{"formula": "AlIn3Se4", "sg": "P3m1, No. 156", "xc": "r²SCAN", "shear modulus [GPa]": 12, "Young's modulus [GPa]": 30}
{"formula": "Ga2GePtS4", "sg": "P1, No. 1", "case": "temperature: 300", "xc": "Boltzmann equation in PET-MAD, on a structure that the potential relaxed and DFT didn't", "share of the lattice thermal conductivity that is tunnelling between modes at 300 K by the Boltzmann equation in a learned potential [%]": 0.00, "share of the heat-carrying phonons' scattering that is by four-phonon collisions at 300 K by the Boltzmann equation in a learned potential [%]": 4.0, "free path beyond which half of the heat is carried at 300 K by the Boltzmann equation in a learned potential [nm]": 122.6, "lattice thermal conductivity along a at 300 K by the Boltzmann equation in a learned potential [W/(m K)]": 11.60, "lattice thermal conductivity along b at 300 K by the Boltzmann equation in a learned potential [W/(m K)]": 11.99, "lattice thermal conductivity along c at 300 K by the Boltzmann equation in a learned potential [W/(m K)]": 9.78}
{"formula": "Ca5RhSm2", "sg": "R-3m, No. 166", "case": "wavelength: 633, thickness: 10", "xc": "PBEsol", "yellowness b*": 8, "chroma C*": 9, "share of sunlight that a flat surface absorbs [%]": 39, "transmittance of daylight through a film 10 nm thick [%]": 47, "width of the hyperbolic range of photon energy [eV]": 0.00, "contrast of the reflectance between polarisations at 633 nm [points]": 2}
{"formula": "CaFe2KNa2O12P3", "sg": "C2/c, No. 15", "xc": "r2SCAN+U", "remark": "without LO-TO splitting", "highest zone-center phonon [cm⁻¹]": 1123}